DFT results

* hydroxylated bixbyite In2O3(111) surface with 3.4 bridging OH groups per nm², C atom (in CH4GaO; bonded to 3 H and Ga) of the adsorbed product of the step O-GaMe2* + H2O → O-GaMe(OH)* + CH4 (earlier: GaMe3 binds at O-H and loses Me as CH4), adsorbate coverage of 0.56 per nm²: HSE06 ΔSCF on r2SCAN+rVV10 geometries (remark: its lab check passed, but had no case like this; the product may have lower forms) binding energy Eb of the carbon 1s level with respect to the vacuum level of the surface without adsorbates (calibrated to one measured line) 288.44 eV
* Ti solute at the CSL-matched Cu(111)‖Mo(110) interface, area per solute 1.11 nm², surface cell ratio 10:8, relative rotation 5.3°, residual Mo strain 0.3% / -1.7%: DFT-PBEsol (remark: not checked against measurements; an idealized interface, with no sites tried inside the Mo) impurity segregation energy from substitutional solution in bulk copper, energetically most favourable site (negative if bound) -0.49 eV
* Si vacancy with added 3 H near the interface of pseudomorphic Si0.75Ge0.25 on Si(001), 3.4 Å on the silicon side of interface no. 1: DFT-HSE06 (remark: one site in one model) net spin moment, q = +1 0.00 Bohr magnetons
* a-SiO2 (4.1 F/nm²), C atom (bonded to 3 H and C; one of 8 alike) of intact adsorbed Hf(NEt2)4, adsorbate coverage of 0.69 per nm²: r2SCAN ΔSCF on r2SCAN+rVV10 geometries (remark: its lab check passed, but had no case like this; one small patch, and a learned potential made the glass; the surface is metastable, as it has a lower form) binding energy Eb of the carbon 1s level with respect to the vacuum level of the surface without adsorbates (calibrated to one measured line) 290.40 eV
* hexagonal GaN, iron–phosphorus defect pair (Fe(Ga)–P(N)), charge 0, spin 5/2, about C3v symmetry, nucleus: Fe with 3 N at 1.95 Å and 1 P at 2.25 Å, part of the defect and with the most spin: DFT-HSE06 (remark: transition-metal guests' couplings missed their lab check; the orbital term is left out, and may be large) isotropic ⁵⁷Fe hyperfine coupling constant A_iso -13.4 MHz, anisotropic ⁵⁷Fe hyperfine coupling constant b (A∥ = a + 2b) -0.49 MHz
* bilayer of GaSe-type Ga2SeTe (Se-Ga-Ga-Te from the bottom) in AbbA AbbA stacking, site order: bottom to top, uppercase = anion: optB86b-vdW (remark: not checked against measurements; sensitive to the choice of valence shells) relative stacking energy (AbbA BccB set to zero) 84.12 meV per unit cell, interlayer distance between facing atomic planes 4.014 Å
* monoclinic HfO2 (P21/c), Ta on Hf's site next to interstitial H, net spin 1 μB at charge +1 and 0 μB at charge 0, in a metastable form at charge +1: HISS (remark: one charge is never the lowest (negative U); a lower electronic state was found; one vibration describes it poorly; the host also self-traps holes; such barriers missed their lab check, and real ones can be far lower) classical hole-capture energy barrier from the crossing of the configuration-coordinate curves, initial charge 0 0.49 eV, non-radiative hole-capture barrier by Marcus theory, starting from charge state 0 0.04 eV
* interstitial O2 in a-InGaZnO with In:Ga:Zn = 3:2:1, mean across sites adjacent to voids: DD-PBE0 + transition-state theory with r2SCAN prefactors (remark: a learned potential made the glass; not checked against measurements; it may sooner change its charge at most sites; a lower hop is often missed; one hop doesn't show how mobile it is) log10 of the lowest-barrier hop's rate per second, charge 0, O2 moving to another site, at 100 °C -14.0, log10 of the lowest-barrier hop's rate per second, charge 0, O2 moving to another site, at 250 °C -6.5, log10 of the lowest-barrier hop's rate per second, charge 0, O2 moving to another site, at 400 °C -2.4
* bond-breaking step that turns adsorbed CH3N into adsorbed CH2N plus hydrogen adatom on Si/Ti-terminated Ti5Si3(0001): rev-vdW-DF2 (remark: the program warned about an electronic state) C-H bond length in the transition state (breaking bond) 1.69 Å, magnitude of the imaginary frequency at the transition state in the rigid-slab approximation 822 cm-1, ΔZPE‡ (forward) -0.14 eV
* gas-phase ligand exchange YCp3 + AlH3 → YHCp2 + AlH2Cp: collision-limit rate theory on ωB97M-V//ωB97X-D3(BJ) (remark: not checked against measurements; no saddle was found, and the real rate may be far lower) log₁₀ of an upper limit to the reaction efficiency per collision at 100 °C in the high-pressure limit -9.9, log₁₀ of an upper limit to the reaction efficiency per collision at 200 °C in the high-pressure limit -7.0, log₁₀ of an upper limit to the reaction efficiency per collision at 300 °C in the high-pressure limit -5.1, log₁₀ of an upper limit to the reaction efficiency per collision at 400 °C in the high-pressure limit -3.8
* an O vacancy with added N near the interface of Al2O3 on GaN(0001), 0.8 Å into the amorphous Al2O3 from interface 1, the Ga face, (0001), of GaN against Al2O3: TASK (remark: one site in one model; the same calculation in HSE06 missed its lab check) (+1/0) charge transition level above the VBM of GaN 0.20 eV, (0/-1) charge transition level above the VBM of GaN 0.64 eV
* one molecule of NH3 on a freestanding graphene monolayer missing two fused six-membered rings (10 atoms), with one hydrogen atom on each of the 8 pore-edge atoms, at the transition state for permeation: r2SCAN+rVV10 mean in-plane displacement of the closest H atoms away from the guest (opening widening) 0.14 Å, mean in-plane displacement of the closest C atoms away from the guest (opening widening) 0.06 Å
* ZrN (Fm-3m), Be migration by the vacancy mechanism, on Zr's site, paired with a vacancy of Zr: PBEsol on r2SCAN geometries (remark: not checked against measurements) solute–vacancy binding energy (positive = attractive) 0.28 eV
* antiferrodistortive SrTiO3, sodium–scandium defect pair (Na(Sr)–Sc(Ti)), charge -1, spin 1/2, about C1 symmetry, nucleus: Ti with 6 O at 1.86 to 2.07 Å, 2.05 Å from the atom with the most spin: DFT-HSE06 (remark: this charge is never the stable one; some of the distortion may be the host's own) ⁴⁷Ti isotropic hyperfine coupling constant 3.56 MHz, dipolar hyperfine constant T for ⁴⁷Ti (A∥ = a_iso + 2T) -0.21 MHz, e²qQ/h of ⁴⁷Ti -30.1 MHz, quadrupolar asymmetry parameter ηQ 0.32, N↑ − N↓ in the atom's Voronoi cell -0.030 electrons, s-orbital spin population in the atom's PAW sphere -0.002 electrons
* SiFCH3* dissociation into SiCH3* and F* on the Si-terminated C49-TiSi2(021) surface (a < c < b): optB88-vdW//rev-vdW-DF2 (remark: not checked against measurements) reaction energy with each species adsorbed separately -0.14 eV
* hexagonal La2O3 (P-3m1), Zr on La's site next to interstitial H, charge +1, spin 1/2, about C1 symmetry, nucleus: La with 7 O at 2.33 to 2.87 Å and 1 H at 2.69 Å, 2.69 Å from the atom with the most spin: DD-PBE0 on HSE06 geometries (remark: this charge is never the stable one) N↑ − N↓ in the atom's Voronoi cell 0.032 electrons
* the reaction NO* → N* + O* on Al/Cu-terminated η2-CuAl(001) (axes b < c < a): rev-vdW-DF2 (remark: not checked against measurements) reaction energy with each species adsorbed separately -2.46 eV
* 2×1-reconstructed Si0.5Ge0.5(100) surface, one Cl per dimer atom, etch step (*Ge)GeCl3 + *Ge-Cl → *Ge + *Ge + GeCl4(g) (GeCl4 leaving, with a neighbour's Cl; once the site has reacted with 2 Cl2), starting bonds around one Ge of the site, in Å: r(Ge–Cl) = 2.17, 2.17 and 2.18, r(Ge–Ge) = 2.57, lateral cell area 1.22 nm²: HSE06-D3(BJ)//r2SCAN+rVV10 (remark: not checked against measurements; includes the strain of a crowded layer; one random arrangement of the alloy) reaction energy with the adsorbed products as the final state -0.36 eV
* Ti_Ta in a-Ta40W35Si25, unweighted average over sites: DFT-r2SCAN (remark: not checked against measurements; a learned potential made the glass; only 2 sites gave a value; sites were chosen for an easy hop of the host's atom) binding energy to a neighboring Ta vacancy (positive = attractive) 0.03 eV, vacancy-mediated migration barrier into an adjacent Ta vacancy 0.66 eV, difference in vacancy-mediated diffusion activation energy from Ta self-diffusion, taken as barrier difference less vacancy binding energy -0.31 eV
* Si(111) with an overlayer of SiO2, O atom (bonded to 2 Si at 1.63 to 1.64 Å with an angle of 150°; 0.0 Å from the defect's centre; 4.2 Å into the amorphous SiO2 from the interface) at an O dangling bond (backed by one Si) (charge +1; 4.2 Å into the amorphous SiO2 from the interface) in a stack: PBEsol ΔSCF on HSE06 geometries (remark: atoms' shifts narrowly missed their lab check; one small model of the interface; atoms move off their sites; the defect has rebonded away from its first site; a final state kept from drawing electrons into an empty level; not converged with the cell's size) O 1s CLS vs. mean BE inside defect-free a-SiO2 0.07 eV, O 1s core-level shift in the initial-state approximation, relative to the average for atoms inside the amorphous SiO2 in the absence of the defect 0.39 eV
* IrAl (Pm-3m), rhenium diffusion by exchange with a vacancy, replacing iridium, with an iridium-site vacancy as its partner: DFT-r2SCAN (remark: this method missed its lab check; the ideal crystal is unstable in this method; may not be converged with the cell's size; an upper bound) extrinsic diffusion activation energy (fixed vacancy concentration) 6.02 eV
* 4H-SiC (P63mc), iridium atom occupying a silicon lattice site, 4H polytype, charge -1, spin 1, on the hexagonal site of Si, about Cs symmetry, nucleus: C with 3 Si at 1.84 to 1.85 Å and 1 Ir at 2.04 Å, 2.04 Å from the atom with the most spin: DFT-HSE06 (remark: the ground state is unsure) A(¹³C) principal value (smallest in magnitude) 1.24 MHz, intermediate-magnitude principal value of the ¹³C hyperfine tensor -2.63 MHz, A(¹³C) principal value (largest in magnitude) 15.2 MHz, core-polarization correction to the ¹³C Fermi-contact hyperfine coupling -6.87 MHz
* perovskite SrZrO3 with 1 Ce for Zr in 8 formula units, stress-free, space group P-1, pseudocubic axes a ≤ b ≤ c, single domain at 0 K and fixed strain: DFT (LDA) (remark: not checked against measurements) effective dielectric constant along the a axis over a ±1 MV/cm field range 37.8, field-induced polarization along a at 1 MV/cm 3.26 μC cm⁻², stored energy density at 1 MV/cm along a 1.63 J/cm³
* diamond cubic Si, antimony–silicon defect pair (Sb(Si)–Si(i)), m = 0 μB (q = +1) and 1 μB (q = 0), metastable geometry for q = +1 and 0: DFT-r2SCAN (remark: from an extrapolated curve; such barriers missed their lab check, and real ones can be far lower) ΔEb for electron capture, q = +1 (classical, from potential energy curves along the configuration coordinate) 0.06 eV, classical hole-capture energy barrier from the crossing of the configuration-coordinate curves, initial charge 0 1.61 eV